Simulation summary

| Compound | Method | Interfacial energy [J m-2] |
|---|---|---|
| Ni2Si on Si(110), with segregated Au | DFT (r2SCAN) | 0.93 |
| Ti2Ga on ZnO(000-1) | DFT (r2SCAN) | -3.36 |
| ZrIr₂/β-Ga₂O₃(2̄01) interface | DFT (r2SCAN) | 0.20 |
| Zr₂Si/SiGe(110) interface | DFT (r2SCAN) | 0.76 |
| LuB₂/GaN(101̄0) interface | DFT (r2SCAN) | 1.65 |
| Er₂Pt/α-Ga₂O₃(0001) interface | DFT (r2SCAN) | -5.81 |
| Nb₃Pt/AlAs(110) interface | DFT (r2SCAN) | 1.07 |
| NbNi₃/GaAs(100) interface | DFT (r2SCAN) | 0.86 |
| ScAs/AlGaSb₂(110) interface | DFT (r2SCAN) | 1.05 |
| Na/AlN(101̄0) interface | DFT (r2SCAN) | 1.77 |
| ZrSi on β-Ga2O3(001) | DFT (r2SCAN) | -1.54 |
| Dy/InAs(100) interface | DFT (r2SCAN) | -3.32 |
| FeB₄/3C-SiC(100) interface | DFT (r2SCAN) | 2.19 |
| Pt₂Ge/Ge(111) interface | DFT (r2SCAN) | 0.03 |
| Pb/InGaAs₂(110) interface | DFT (r2SCAN) | 0.51 |
| Nb3Ga2 on ZnO(000-1) | DFT (r2SCAN) | -0.06 |
| Au/BeTe(001) interface | DFT (r2SCAN) | 0.78 |
| Cu on GaN(10-10) | DFT (r2SCAN) | 1.94 |
| LaRh₂/CdSe(0001) interface | DFT (r2SCAN) | -0.62 |
| Er₃Si₅/diamond(111) interface | DFT (r2SCAN) | 2.79 |
| LaGe on BAs(001) | DFT (r2SCAN) | -0.24 |
| ReSi/Si(111) interface, with Er segregation | DFT (r2SCAN) | 0.44 |
| Pt/AlGaSb₂(001) interface | DFT (r2SCAN) | -2.27 |
| ZrGe/3C-SiC(110) interface | DFT (r2SCAN) | 2.21 |